Simulation summary

r²SCAN gives a neutral vacant platinum site (VPt) (site 4 of 4) in HfMn₂Pt₉ in P4/mmm (24 atoms per supercell) a density of states within about 0.4 eV of the Fermi level of 0.632 states/eV per atom, a spin polarisation near the Fermi level of 15.61 %, a net spin moment of the cell of 18.07 μB and a largest spin moment on one atom of 4.212 μB.

PBEsol predicts that CuMg₄O₅ in I4/m has a density of states within about 0.4 eV of the Fermi level of 0.290 states/eV per atom, a spin polarisation near the Fermi level of -29.61 % and a largest spin moment on one atom of 0.260 μB.

r²SCAN+D3(BJ) gives the neutral nitrogen interstitial (Nᵢ) in Ga₁₂TiY₃ in P4/mmm (32 atoms per supercell) a density of states within about 0.4 eV of the Fermi level of 0.379 states/eV per atom.

mBEEF gives As₄P₃SY₈ in R-3m a density of states within about 0.4 eV of the Fermi level of 0.162 states/eV per atom.

r²SCAN+SOC gives AuBi₂Sb in R-3m a density of states within about 0.4 eV of the Fermi level of 0.471 states/eV per atom.

r²SCAN gives a neutral vacant platinum site (VPt) (next to 4 Al and 4 Cu) in Al₃Cu₃Pt₄ in P3m1 (30 atoms per supercell) a density of states within about 0.4 eV of the Fermi level of 0.349 states/eV per atom.

optB88-vdW predicts that the neutral calcium self-interstitial (Caᵢ) in Al₃Au₄Ca₂In in P-4m2 (30 atoms per supercell) has a density of states within about 0.4 eV of the Fermi level of 0.420 states/eV per atom.

PBEsol predicts that a neutral vacant tin site (VSn) (6-fold site) in Co₃S₂Sn₂ in R-3m (28 atoms per supercell) has a density of states within about 0.4 eV of the Fermi level of 0.549 states/eV per atom, a net spin moment of the cell of 0.000 μB and a largest spin moment on one atom of 0.000 μB.

r²SCAN gives bismuth at the germanium position (BiGe) in Cu₂FeGeSe₄ in Fmm2 (1 out of 4) a density of states within about 0.4 eV of the Fermi level of 0.224 states/eV per atom, a spin polarisation near the Fermi level of -8.87 %, a net spin moment of the cell of 0.245 μB and a largest spin moment on one atom of 3.391 μB.

r²SCAN predicts that niobium at the aluminum position (NbAl) in L21 AlCo₂Ti (doped with 12.5% niobium) has a density of states within about 0.4 eV of the Fermi level of 0.340 states/eV per atom, a spin polarisation near the Fermi level of 87.55 %, a net spin moment of the cell of 10 μB and a largest spin moment on one atom of 0.986 μB.

r²SCAN+SOC gives a neutral La vacancy (10-fold site) in La2Cu2P3 in P-1 (28-atom cell) a density of states within about 0.4 eV of the Fermi level of 0.436 states/eV per atom.

r²SCAN gives a neutral Au vacancy in ScAu4Zn3 in P4/mmm (32-atom cell) a density of states within about 0.4 eV of the Fermi level of 0.358 states/eV per atom.

PBEsol predicts that Fe5Ir4 in I4/mmm (remark: not the ground state) has a density of states within about 0.4 eV of the Fermi level of 1.343 states/eV per atom, a spin polarisation near the Fermi level of 1.11 %, a shear modulus (Hill average) of 153.1 GPa, a Young's modulus (Hill average) of 378.5 GPa, an elastic constant C11 of 477.4 GPa and an elastic constant C12 of 112.4 GPa.

r²SCAN predicts that CMo₃NRu in C2 has a density of states within about 0.4 eV of the Fermi level of 0.633 states/eV per atom.

rVV10 gives lutetium at the tin position (LuSn) in L12 Pt₃Sn (1 out of 8) a density of states within about 0.4 eV of the Fermi level of 0.379 states/eV per atom.

rMS-RPBEl gives Mo₃Ta₄ in R-3m a density of states within about 0.4 eV of the Fermi level of 0.788 states/eV per atom.

PBEsol gives manganese at the silicon position (MnSi) in A15 Nb₃Si (doped with 12.5% manganese) a density of states within about 0.4 eV of the Fermi level of 0.946 states/eV per atom.

r²SCAN predicts that palladium(III) oxide in Cmmm has a density of states within about 0.4 eV of the Fermi level of 0.334 states/eV per atom.

r²SCAN+D3(BJ)-ATM gives a neutral vacant iridium site (VIr) (site 3 of 3) in Ir₅Ti in Cmmm (36 atoms per supercell) a density of states within about 0.4 eV of the Fermi level of 0.781 states/eV per atom.

PBEsol gives a neutral platinum-on-silver antisite (PtAg) in AgPt₇ in Fm-3m (32 atoms per supercell) a density of states within about 0.4 eV of the Fermi level of 1.297 states/eV per atom.

PBEsol gives tellurium at the arsenic position (TeAs) in Al₆AsN₃P₂ in Pm (1 out of 4) a density of states within about 0.4 eV of the Fermi level of 0.078 states/eV per atom.

HSE12s gives a neutral vacant tellurium site (VTe) (site 1 of 2) in Ge₂PSc₆Te₃ in C2/m (36 atoms per supercell) a density of states within about 0.4 eV of the Fermi level of 0.276 states/eV per atom.

HSE06 gives CoGeSn in F-43m a density of states within about 0.4 eV of the Fermi level of 0.398 states/eV per atom.

PBEsol predicts that a neutral vacant arsenic site (VAs) in AsO₄Ru in I4₁md (24 atoms per supercell) has a density of states within about 0.4 eV of the Fermi level of 0.401 states/eV per atom.